Task: estimate the revPBE+D3 result for an atomically thin sheet of ZnMgCd₂Cl₈.
Answer: IP 8.0 eV